Simulation summary

We ran r²SCAN on the (11-2) surface of AgHgCdTe3 (C2/m) and found that its work function φ is 5.1 eV.

We ran r²SCAN on the (11-20) surface of Ti3Mo2Tc2 (R-3m) and found that its work function φ is 4.6 eV.

We ran r²SCAN on the (001) surface of CuSe (Cmcm) and found that its work function φ is 5.8 eV.

When VNiB(150) surface (#63) (spin polarisation off) is calculated with r²SCAN, the work function φ is 4.8 eV.

We ran optB86b-vdW on BiSn5Se6(100) surface (#11) and found that its work function φ is 3.9 eV.

When Ta6NbPdS(001) surface (#129) is calculated with rev-vdW-DF2, the work function φ is 4.2 eV.

We ran r2SCAN+rVV10 on LiAl2Te4(0001) surface (#164) and found that its work function φ is 4.8 eV.

When Zr3Pd4P3(001) surface (#62) is calculated with r²SCAN, the work function φ is 4.3 eV.